Calculated properties

compound	symmetry	case	method	remark	result
cubic Ta	Im3̄m	Znᵢ diffusion	optB86b-vdW on r²SCAN geometries	not checked against measurements	solution energy at the highest saddle point, relative to bulk Zn 4.27 eV
hexagonal B₂Hf	P6/mmm	Mgᵢ diffusion	PBEsol on r²SCAN geometries	not checked against measurements; may not be converged with the cell's size	solution energy at the highest saddle point, relative to bulk Mg 13.67 eV